First-principles data

formula, case, method, remark, activation energy of the vacancy hop relative to Cu's own (barrier difference less binding) [eV]
La atom occupying an Cu site in amorphous Cu50Ta50, "sample mean, one value per site", PBEsol on r2SCAN geometries, the same calculation in r2SCAN missed its lab check; a learned potential made the glass; some hops differ from the host atom's; only 1 site gave a value; sites were chosen for an easy hop of the host's atom, -0.77
Ga atom occupying an Cu site in amorphous Cu50Ta50, "sample mean, one value per site", PBEsol on r2SCAN geometries, the same calculation in r2SCAN missed its lab check; a learned potential made the glass; only 2 sites gave a value; sites were chosen for an easy hop of the host's atom, -0.27